Simulation summary

PBEsol+D3(BJ) predicts that the (11-20) facet of AsIn2P [P-6m2, hexagonal] (3.9 Å thin film) (remark: doubtful: it includes the strain energy of another functional's geometry) has a surface energy of 0.7 J/m².